Crystal  Case  Method  Remark  Energy difference from the polar phase [meV per 10-atom cell]
AgSbP₂S₆ monolayer isostructural with monolayer CuInP₂S₆  with the ferroelectric distortion removed, ferroelectric-phase lattice kept  r²SCAN+rVV10  not checked against measurements; it has no polar well  0.0
CuBiP₂S₆ monolayer isostructural with monolayer CuInP₂S₆  in a form with the mobile ion in the middle plane, moved towards the phosphorus, on the polar form's lattice  DFT-r2SCAN  not checked against measurements  268.37